* α-cristobalite SiO2(101) with 4.9 single silanols per nm², band of the antisymmetric Sn-O stretch of OH bonded to Sn (one mode per cell) at the reacting site before the step Sn-O-H* + HfCl4 → Sn-O-HfCl3* + HCl (earlier: SnCl4 binds at O-H and loses Cl as HCl, then H2O replaces the grafted group's Cl with OH, releasing HCl (three times)), 1.6 nm² cell: r²SCAN+rVV10 mean length of the stretching bonds 1.987 Å, Cartesian force constant between the bond's two atoms (along the bond) 15.8 eV/Å²
* monoclinic hafnium dioxide [No. 14], complex formed by interstitial Cu and Lu substituting for Hf, defect charge of 0: DFT-r2SCAN Bader charge of Hf (one atom 3.2 Å from the defect's centre) 2.61 e, Bader charge of O (one atom 3.2 Å from the defect's centre) -1.34 e, Bader charge of O (one atom 3.3 Å from the defect's centre) -1.35 e, Bader charge of O (one atom 3.4 Å from the defect's centre) -1.36 e, Bader charge of Hf (one atom 3.6 Å from the defect's centre) 2.60 e, Bader charge of O (one atom 3.9 Å from the defect's centre) -1.36 e